DFT results

crystal; system; functional; remark; solute-to-nearest-Ti distance for the P solute [angstrom]; solute-to-nearest-Mo distance for the P solute [angstrom]; Voronoi cell volume of the P solute [Å3]
P segregated to the coincidence interface between Mo(110) and Ti(0001); most stable site, one solute atom per 1.05 nm², matched at 15:14 surface cells, rotated by 0.4°, Ti strained by 1.4% and -0.6%; DFT (r2SCAN); "an idealized interface, with no sites tried inside the Ti; the partner has distorted"; 2.42; 2.46; 13.4